{"compound": "V2MnRu", "space_group": "P4/mmm, tetragonal", "method": "vdW-DF-cx", "ΔHf [eV/atom]": -0.30}
{"compound": "W2IrNi", "space_group": "Pmmm", "method": "LDA", "near-Fermi-level density of states (DOS, window half-width ≈ 0.2 eV) [states/eV per atom]": 0.729, "average electron speed at the Fermi level [10⁵ m/s]": 3.858}